First-principles data

At the HSE03 level, an isolated sheet of GeSb2Se4 [R3m, No. 160] (1 monolayer) (remark: doubtful: the step to a band edge, which was taken from another method's bands, may not hold here) shows an ionization potential of 5.74 eV.